Calculated properties

| crystal | symmetry | system | method | remark | result |
|---|---|---|---|---|---|
| Al-terminated RuAl(100) slab with Zr substituted at one Al site 5.8 Å below the surface | - | - | rev-vdW-DF2 | - | perpendicular height of zirconium measured from the outermost atoms of the clean surface -5.75 Å; distance of Zr from the ideal lattice position 0.04 Å; shortest Zr–Ru distance 2.67 Å; shortest Zr–Al distance 3.01 Å; QTAIM charge of Zr 1.44 e; largest host-lattice atomic displacement u_max 0.12 Å |
| antipolar orthorhombic (Pbca) ZrO2 with Al on 12.5% of the cation sites and Nb on 12.5% of the cation sites | - | stress-free, one quasi-random Zr24Al4Nb4O64 cell | r²SCAN+rVV10 | - | cell volume per cation 32.43 Å3 |
| diamond-cubic Ge | - | substitutional Pd, charge-neutral | DFT (PBEsol) | rough, as its electronic state depends on the k-points; the host's gap nearly or wholly closes in this functional; rough, as an atom is too loosely held to be harmonic; the force constants are rough | radial force constant k_r between Pd and each of its 4 nearest Ge neighbours 7.0 eV/Å² |
| free-standing (111) slab of polar orthorhombic (Pca21) ZrO2 with 5 cation layers | - | top and bottom surfaces each with 1 adsorbed HF per 46 Å² cell, polar direction c | r²SCAN on r²SCAN+rVV10 geometries | not checked against measurements | energy of the parent bulk crystal relative to the bulk monoclinic (P21/c) phase 50.0 meV per cation |
| face-centered cubic Co | - | substitutional Ni | RPBE | - | local magnetic moment on the solute atom 0.7 Bohr magnetons; defect-induced change in total magnetic moment -1.0 Bohr magnetons |
| a-InGaZnO4 model prepared by cooling at 270 K/ps | - | O atom (neighbours Zn at 1.96 Å (which has 4 O), Zn at 1.98 Å (4 O), In at 2.05 Å (4 O); 2.93 Å from the defect) at an O vacancy (charge +2; the missing O was bonded to 1 In and 2 Zn; nearest metals Zn at 1.9 Å, Zn at 2.3 Å, In at 2.4 Å, Zn at 3.3 Å and In at 3.3 Å), spectrum broadened by 1 eV, photon energies calibrated using the experimental ZnO peak | r²SCAN with a full core hole | such values missed their lab check; a learned potential made the glass | leading-edge position of the O K-edge XAS at σ_abs = 0.25 Mb 530.27 eV; O K-edge XAS centroid (528–548 eV) 538.61 eV; energy position of peak 1 of 4 in the O K-edge X-ray absorption near-edge structure 533.4 eV; E_peak (O K-edge XAS, 2nd of 4 peaks) 537.3 eV; O K-edge absorption peak energy (3rd of 4 peaks) 542.5 eV; O K-edge XAS peak position (4th of 4 peaks) 546.7 eV |
| amorphous In-Ga-Zn oxide (In:Ga:Zn = 5:1:3) | - | O atom (bonded to 2 In, 1 Ga and 1 Zn; 3.59 Å from the defect) at an O vacancy holding one H (charge -1; as H on metal; the missing O was bonded to 2 In, 1 Ga and 1 Zn; nearest metals In at 1.8 Å, In at 1.9 Å, In at 2.7 Å, In at 3.3 Å and Ga at 3.6 Å) | r2SCAN meta-GGA | such values missed their lab check; a learned potential made the glass; it may ionize in a larger cell; metals trap two of the electrons, and in HSE06 such forms are almost never as stable as charge +1 | NQCC C_Q for ¹⁷O 2.48 MHz; asymmetry parameter η of the electric field gradient tensor 0.26 |
| gaseous N2O | - | name: nitrous oxide | ωB97M-V//ωB97X-D3(BJ) | not checked against measurements; the ion is at best metastable | VDE of the anion 1.68 eV |
| zinc-blende InAs | F-43m | Li on In's site, charge -2 | r2SCAN meta-GGA | - | off-center displacement of Li 0.00 Å |
| the reaction CH2NCCH* + O* → CHCNCH* + OH* on Ru(10-11) | - | - | r²SCAN+rVV10//rev-vdW-DF2 | the same calculation in rev-vdW-DF2 missed its lab check | barrier height from the separately adsorbed reactants 2.04 eV |
| 180° DW on (11-20) in wurtzite-type ZnO | - | armchair 180° wall, a-lattice strained biaxially by +5%, ⊥ P_s | DFT (PBEsol) | not checked against measurements | domain wall energy per unit area 122.4 mJ/m²; Peierls energy barrier for one-step translation of the whole domain wall 54.2 mJ/m²; polarization change across the domain wall 127.5 μC/cm² |
| tetragonal Ti2N | P42/mnm | O at a vacancy trap on the Ti sublattice, O coordination: 5 Ti + 2 N, incl. E_f(V_Ti) vs. elemental Ti, O source: H2O, H2 released | r2SCAN meta-GGA | not checked against measurements | dissolution energy neglecting zero-point vibrations 1.59 eV; ZPE-corrected solution energy 1.37 eV |
| gas-phase ion-pair formation e⁻ + Zn(NEtMe)2 → Zn(NEtMe)⁻ + NEtMe⁺ (rearranged) + e⁻ | - | - | PBE0-D3(BJ)//ωB97X-D3(BJ) | not checked against measurements | 0 K thermochemical threshold energy 6.87 eV |
| wurtzite GaN doped with 66.7% Sc on the cation sites | - | no applied stress, one SQS realization with cell contents Sc32Ga16N48 | HSE06 hybrid DFT | not checked against measurements | piezoelectrically stiffened longitudinal sound velocity along the c axis 7.22 km/s |
| HfO2 glass | - | one He atom, lowest-energy interstitial site of one cell, centre 2.14 Å from the nearest pristine host atom, shortest contact with the host He···O 2.25 Å, static configuration | r²SCAN+rVV10 | a learned potential made the glass | harmonic wavenumber ν̃ of the highest-frequency guest mode in a rigid glass matrix 480 1/cm; 2nd highest harmonic frequency of the guest (host atoms fixed) 360 1/cm; 3rd highest harmonic eigenfrequency of the guest with the glass immobilised 140 1/cm |
| 4H-SiC (P63mc) with As on 2.78% of the Si sites (1.3×10²¹ cm⁻³) | - | periodic array of neutral dopants, site beside 4 C (quasi-cubic), at the undoped r2SCAN lattice, site symmetry 3m, no spin-orbit coupling | HSE06 on r²SCAN geometries | this method missed its lab check; another form is close in energy, and other methods may prefer it | c-axis optical effective mass of the undoped host at the same electron density in the rigid-band approximation 0.695 m0; rigid-band optical mass m*_opt perpendicular to c of the undoped crystal at matched electron density 0.365 m0 |
| α-GaN | - | P-N pair (P_N–N_i), charge +1, atom: N with 1 P at 1.74 Å and 3 Ga at 1.97 to 2.05 Å, 1.7 Å from the defect | HSE06 ΔSCF on r²SCAN geometries | such values missed their lab check | N 1s core-level binding energy shift from the defect-free crystal 0.97 eV |
| diamond cubic Si | Fd-3m | substitutional Mn | DD-RSH-CAM | this method missed its lab check on levels | PL band width W(300 K) for hole capture by the -1 state 0.20 eV |
| amorphous indium gallium oxide with an atomic In:Ga ratio of 1:1 | - | O atom (bonded to 1 In and 2 Ga; 3.51 Å from the defect) at an O vacancy (charge 0; the missing O was bonded to 3 In and 1 Ga; nearest metals Ga at 1.8 Å, In at 1.8 Å, In at 2.2 Å, In at 2.5 Å and Ga at 3.3 Å) | LAK on r²SCAN geometries | such values missed their lab check; a learned potential made the glass | NQCC C_Q for ¹⁷O 5.27 MHz |
| process e⁻ + Si(SiH3)F → SiF + SiH3⁻ (dissociative attachment, gas phase) | - | - | B2GP-PLYP-D3(BJ)//ωB97X-D3(BJ) | not checked against measurements | 0 K thermochemical threshold energy 1.10 eV |
| reaction CO* → C* + O* on Si-terminated C54-TiSi2(111) precovered with 13.2 Si per nm² | - | lateral cell area: 1.36 nm² | r²SCAN+rVV10//rev-vdW-DF2 | not checked against measurements; the surface itself rearranges; the search may have missed a lower arrangement of the layer | ΔE of reaction with adsorbates at infinite separation -1.66 eV |
| gas-phase dissociative ionization e⁻ + SnMe(CF3) → Sn(CF3)⁺ + CH3 + 2 e⁻ | - | - | CCSD(T)//ωB97X-D3(BJ) | not checked against measurements | 0 K thermochemical threshold energy 10.15 eV |
| free pair of neutral sodium and ruthenium atoms | - | lowest electronic state found, relative to the separated-atom limit | scalar-relativistic Hartree-Fock | not checked against measurements | interaction potential at an internuclear distance of 1.1 Å 57.28 eV; interaction potential at an internuclear distance of 1.2 Å 37.89 eV; interaction potential at an internuclear distance of 1.3 Å 25.08 eV; interaction potential at an internuclear distance of 1.4 Å 17.05 eV; interaction potential at an internuclear distance of 1.5 Å 12.04 eV; interaction potential at an internuclear distance of 1.6 Å 8.258 eV |
| amorphous In-Ga-Zn oxide (In:Ga:Zn = 1:2:1) | - | O atom (neighbours Ga at 1.93 Å (which has 4 O), In at 2.18 Å (5 O), In at 2.24 Å (6 O), In at 2.24 Å (5 O); 2.46 Å from the defect) at an O vacancy holding one H (charge +1; as H on metal; the missing O was bonded to 1 In, 2 Ga and 1 Zn; nearest metals Ga at 1.8 Å, In at 2.0 Å, Ga at 2.5 Å, Zn at 2.6 Å and Ga at 3.7 Å) | r2SCAN meta-GGA | such values missed their lab check; a learned potential made the glass; the sign means little, as η is near 1 | NQCC C_Q for ¹⁷O 1.72 MHz; asymmetry parameter η of the electric field gradient tensor 0.89 |
| XeF2 on am-SiO2 with a surface OH concentration of 4.1×10¹⁴ cm⁻² | - | undissociated, 0.69 molecules/nm² | rev-vdW-DF2//r²SCAN+rVV10 | the same calculation in r2SCAN+rVV10 missed its lab check; one small patch, and a learned potential made the glass; the surface is metastable, as it has a lower form; at best metastable, as a reacted form is lower in r2SCAN+rVV10 | adsorption energy, defined as E(adsorbate/surface) − E(surface) − E(free adsorbate) -0.55 eV |
| loss of one Cl atom from adsorbed SiClOCH3 to the surface, forming SiOCH3* and Cl*, on Si-terminated NbSi2(10-12) | - | - | harmonic transition-state theory on RPBE//rev-vdW-DF2 | - | 200 °C forward rate constant, log10(k/s⁻¹) 9.0; 300 °C forward rate constant, log10(k/s⁻¹) 9.8; 400 °C forward rate constant, log10(k/s⁻¹) 10.3; log10 of the reverse reaction rate per site in s⁻¹ at unit coverages and 300 °C 2.7 |
| bare Ir(111) | - | N atom (in C9H17N2Zr; bonded to 2 C and Zr, and to Ir of the surface; one of 2 alike) of reacted ZrCp(NMe2)3 (split into C9H17N2Zr (on Ir) and C2H6N (on Ir)), coverage 0.98 per nm² | r²SCAN ΔSCF on r²SCAN+rVV10 geometries | its lab check passed, but had no case like this; other products may be lower | nitrogen 1s electron binding energy below the Fermi level after calibration against a single experimental peak 398.64 eV |
| testibiopalladite (PdSbTe) | - | r2SCAN lattice parameters and atomic positions | r²SCAN + spin-orbit coupling + Boltzmann transport with a constant mean free path | the same calculation in r2SCAN missed its lab check; the mean Hall coefficient's sign depends on the scattering that is assumed | ordinary Hall coefficient R_0 in the weak-field limit at 295 K (negative for electron-like carriers) 0.903 ×10⁻¹⁰ m³/C |
| cleavage of hydrogen from surface-bound CNH, with CN and H both staying adsorbed, on tetragonal MoSi2(112) terminated by silicon | - | - | rev-vdW-DF2 | - | breaking N-H bond distance at the TS 1.26 Å; abs(ν_imag) at the TS, rigid slab 1045 1/cm; q_Bader(ads) at the TS -0.72 e; ZPE correction to E_a,fwd -0.21 eV |
| amorphous InGaZnO4 with an amorphous SiO2 overlayer (model #2) | - | mean line of the regular O atoms inside the amorphous SiO2 in a stack | r²SCAN ΔSCF on HSE06 geometries | one small model of the interface; includes this model's interface dipole | O 1s BE shift (reference: mean peak position inside the amorphous InGaZnO4 film) 1.83 eV |
| gaseous SiF3(NEt2) | - | name: (diethylamino)trifluorosilane | ωB97M-V without VV10//ωB97X-D3(BJ) | not checked against measurements | average static electronic dipole polarizability 11.8 Å3 |
| dissociation of adsorbed CH2NH2 to adsorbed CH2 and NH2 on Si-terminated TiSi(210) (lattice constants b < c < a) | - | - | RPBE//rev-vdW-DF2 | - | reaction barrier measured from the adsorbed reactant 1.03 eV |